Simulation summary

1. ordered Hf₀.₂₅Zr₀.₇₅S₁.₅Se₀.₅ [#8]: rVV10 shear modulus (VRH average) 23.80 GPa, polycrystalline Young's modulus (Hill) 58.99 GPa, ν_VRH 0.239